compound & symmetry & case & functional & remark & result \\
\hline
sodium actinium lutetium telluride (Na$_{2}$AcLuTe$_{4}$) & P2/m & - & HSE06 & - & lowest optical phonon at the zone centre (negative if imaginary) 40.30 cm⁻¹ \\
Zn$_{2}$HgSSe$_{2}$ & P3m1 & - & r²SCAN & - & energy of formation -0.6 eV per atom \\
Nb-V-W compound NbV$_{3}$W$_{2}$ & P3m1 & - & PBEsol & - & volume 15 Å³ per atom \\
rubidium cadmium fluoride (Rb$_{2}$CdF$_{4}$) & I4/mmm & +1.6% biaxial strain in the (001) plane, other dimensions held & WC & - & calculated smallest direct gap 4.717 eV \\
lutetium zirconium nitride (LuZrN$_{2}$) & R$\bar{3}$m & - & MS0 & - & density of states within about 0.2 eV of the Fermi level 0.230 states/eV per atom; mean Fermi velocity 8.463 10⁵ m/s \\
Sc-Zr-W compound ScZrW$_{4}$ & F$\bar{4}$3m & - & LDA & - & calculated band gap 0.0 eV \\
Mo$_{3}$HfSe$_{2}$Te$_{6}$ & P3m1 & - & HSE06 & - & density of states within about 0.4 eV of the Fermi level 0.130 states/eV per atom \\
NaK$_{2}$I$_{2}$Br & Immm & - & TASK & - & calculated band gap 7.2 eV \\
rubidium potassium scandium fluoride (RbKScF$_{5}$) & Pmmm & - & PBEsol & - & static permittivity 15 \\
GaIn$_{3}$Se$_{2}$S$_{2}$ & Cm & at 6 GPa & B1WC & - & calculated smallest direct gap 1.587 eV \\
NbWMo2 & P4/mmm & - & HSE06 & - & lowest optical phonon at the zone centre (negative if imaginary) 154.2 cm⁻¹ \\
RbScGeBr6 & P312 & - & LAK & - & energy of formation -1.7 eV per atom \\
BaH$_{2}$CdO$_{2}$Cl$_{2}$ & P3m1 & - & r²SCAN & - & volume 18 Å³ per atom \\
Al$_{2}$PSb & R3m & +2.4% biaxial strain in the (0001) plane, other dimensions held & LAK & - & energy relative to the unstrained cell 13.95 meV/atom; mean in-plane stress, positive in tension 3.499 GPa \\
Sc3SnO & Pm-3m & - & HSE06 & doubtful: it includes the strain energy of another functional's geometry & energy of formation -1.5 eV per atom \\
ZnSrC$_{2}$O$_{6}$ & R$\bar{3}$ & - & PBEsol & - & energy of formation -1.9 eV per atom \\
Nb-Ag-Au compound NbAg$_{2}$Au$_{2}$ & Cm & - & r²SCAN & - & mean distance from Au to its 12 nearest neighbours 2.907 Å; mean distance from Ag to its 12 nearest neighbours 2.910 Å \\
stannite AZTS & - & - & PBEsol & - & volume 22 Å³ per atom \\
tin silicide (SnSi$_{3}$) & P$\bar{4}$m2 & +3% uniaxial strain along [100], other dimensions held & HSE06 & - & calculated band gap 0.8 eV \\
Co-Pd compound CoPd$_{3}$ & I4/mmm & - & r²SCAN & - & volume 14 Å³ per atom \\
La2AlGa & Pm & - & HSE03 & - & volume 29 Å³ per atom \\
hR24-WB3 & R-3m & - & PET-MAD-S 1.6 (machine-learned potential) & - & energy of formation -0.3 eV per atom \\
beta-moly disilicide & P6$_{2}$22 & +5.4% shear strain between [1-100] and [0001] & r²SCAN & - & mean distance to the nearest neighbour 2.522 Å; shortest distance from Si to its first shell of neighbours 2.513 Å; longest distance from Si to its first shell of neighbours 2.695 Å \\
Ti$_{2}$CSi & Pmn2$_{1}$ & on the lattice of Zr2CSi & PBEsol & - & density of states within about 0.2 eV of the Fermi level 0.624 states/eV per atom \\
yttrium scandium aluminum nitride (YScAl$_{2}$N$_{4}$) & C2/m & +4.5% biaxial strain in the (001) plane, other dimensions held & r²SCAN & - & mean distance to the nearest neighbour 2.146 Å; shortest distance from Al to its first shell of neighbours 2.053 Å \\
tin zirconium selenide (SnZrSe$_{4}$) & I$\bar{4}$ & - & PBEsol & doubtful & hole mass (harmonic mean over directions) 0.652 m_e \\
Sc-Mg-Ag compound Sc$_{4}$MgAg & P4/mmm & - & LDA & doubtful: it relaxed to a cell whose proportions differ from the given one's by over 8% & volume 21 Å³ per atom \\
calcium tin bromide (CaSnBr$_{4}$) & C2/m & - & LDA & - & mean electron mass 0.54 electron masses \\
RbScC2O6 & R-3 & - & DD-r²SCANH & - & calculated smallest direct gap 7.836 eV \\
GeSi$_{7}$ & P$\bar{4}$3m & +2.4% uniaxial strain along [111] & GLLB-SC & - & calculated band gap 0.6 eV \\
PtF3 & R-3c & - & r²SCAN & - & density 7.635 g/cm³; mean distance to the nearest neighbour 2.045 Å; lattice constant c 14.73 Å; mean distance from the Pt site to its 6 nearest neighbours 2.045 Å \\
NbRuCu2 & P4/mmm & - & HISS+SOC & - & density of states within about 0.2 eV of the Fermi level 0.537 states/eV per atom; mean Fermi velocity 4.281 10⁵ m/s \\